compound & case & theory & remark & total in-plane IR intensity per cell (both components added) [km/mol] \\
\hline
α-cristobalite SiO2(101) surface with 4.9 single silanol groups per nm² & band of the O-H stretch of weakly hydrogen-bonded OH bonded to Si (the higher in wavenumber of 2 such; 2 modes per cell) at the reacting site before the step Hf-O-H* + HfCl4 → Hf-O-HfCl3* + HCl (earlier: HfCl4 binds at O-H and loses Cl as HCl, then H2O replaces the grafted group's Cl with OH, releasing HCl (three times)), supercell cross-section 1.6 nm² & PBEsol & not checked against measurements; rough, from few k-points & 670 \\